First-principles data

compound & symmetry & system & theory & result \\
\hline
TiPd3Si8 & Pm-3m & - & GGA-PBEsol & density of electronic states g(E) within roughly 0.4 eV on either side of the Fermi level 0.403 states/eV per atom; C11 128.7 GPa; C12 129.5 GPa; C44 3.39 GPa \\
InNbRu2 & Fm-3m & - & GGA-PBEsol & density of electronic states g(E) within roughly 0.4 eV on either side of the Fermi level 0.226 states/eV per atom; max. Γ phonon freq. (computed cell) 229.6 1/cm \\
Pd5Sn7 & I4mm & -1.5% uniaxial strain along [100] & GGA-PBEsol & density of electronic states g(E) within roughly 0.4 eV on either side of the Fermi level 0.383 states/eV per atom; E_strain 1.500 meV/atom; σ (uniaxial, tension positive) -1.529 GPa \\
Al6CoCu2Ir2Ni & I4mm & - & r²SCAN & density of electronic states g(E) within roughly 0.4 eV on either side of the Fermi level 0.277 states/eV per atom; max. Γ phonon freq. (computed cell) 411.8 1/cm; mixing energy relative to IrCoCuAl3 and IrNiCuAl3 in the P4mm structure 11.56 meV/atom \\